CoAl [Pm-3m], freestanding 0.2 nm thick membrane with (110) surface orientation, made, 1 monolayer | r²SCAN on rescaled PBEsol geometries | g(E_F), electronic density of states per atom at the Fermi level 0.324 states/(eV atom)
OsAl [Pm-3m], chemical (antisite) disorder, chemical long-range order 0.00 on a scale from 0 for random to 1 for ordered | LDA on PBEsol geometries (remark: run without spin, though such a defect may be magnetic; the lattice partly rebuilt itself on relaxing; a cell changed shape, which a film might not allow) | g(E_F), electronic density of states per atom at the Fermi level 0.59 states/(eV atom) | energy per atom relative to the perfect crystal 0.239 eV atom⁻¹